| crystal | symmetry | case | method | result |
|---|---|---|---|---|
| FeBiO4 | Cmmm | - | PBEsol+DMFT | largest long-lived d-shell local moment in the paramagnetic state 4.658 μ_B; maximum equal-time d-shell moment 4.693 μ_B |
| MnIrCoPb | Imm2 | - | PBEsol+DMFT | largest long-lived d-shell local moment in the paramagnetic state 3.767 μ_B; maximum equal-time d-shell moment 3.888 μ_B |
| HfCrFeAl | F-43m, cubic | Al_Hf (q = 0), 32-atom host supercell | PBEsol+DMFT | largest long-lived d-shell local moment in the paramagnetic state 2.872 μ_B; maximum equal-time d-shell moment 3.229 μ_B |
| Ti2VGe2 (100) surface | P4/mbm, tetragonal | 6.5 Å thick layer | PBEsol+DMFT | largest long-lived d-shell local moment in the paramagnetic state 2.050 μ_B; maximum equal-time d-shell moment 2.681 μ_B |
| CrN | I4/mmm, tetragonal | - | PBEsol+DMFT | largest long-lived d-shell local moment in the paramagnetic state 2.747 μ_B; maximum equal-time d-shell moment 2.976 μ_B |
| Pd5SnTe2 | I4/mmm | sheet, 1 layer | PBEsol+DMFT | largest long-lived d-shell local moment in the paramagnetic state 0.027 μ_B; maximum equal-time d-shell moment 0.724 μ_B; mass enhancement m*/m 1.032 |
| TiCo3Al2 (010) surface | Cmmm, orthorhombic | 6.1 Å thick layer | PBEsol+DMFT | largest long-lived d-shell local moment in the paramagnetic state 0.208 μ_B; maximum equal-time d-shell moment 1.603 μ_B; mass enhancement m*/m 1.354 |
| AlB2-type MnB2 | - | Mg_Mn, 1 out of 8 | PBEsol+DMFT | largest long-lived d-shell local moment in the paramagnetic state 2.265 μ_B; maximum equal-time d-shell moment 2.818 μ_B |